First-principles data

With DFT-PBEsol, we obtain for Sn2O3 [P21/c] a lowest q = 0 optical phonon frequency ν_opt (minus sign if imaginary) of 62.42 cm-1, a ⟨ε_∞⟩ of 6.668 and a static refractive index n(0) averaged over directions of 2.582.

With PET-OMAD-S (machine-learned potential), we obtain for ordered Ga0.5Al0.5P0.25Sb0.5As0.25 [C2] a lowest q = 0 optical phonon frequency ν_opt (minus sign if imaginary) of 68.77 cm-1.